{"compound": "Mg(OH)2/MoS2 van der Waals heterostructure", "method": "r²SCAN+rVV10 with HSE06 band edges", "CBO (top layer relative to the bottom layer) [eV]": 3.16}
{"compound": "ZrS2/HfS2 van der Waals heterostructure", "method": "r²SCAN+rVV10 with HSE06 band edges", "CBO (top layer relative to the bottom layer) [eV]": -0.134}